Calculated properties

tetragonal MoW (space group P4/mmm) by PBE -> average volume per atom 16 Å^3/atom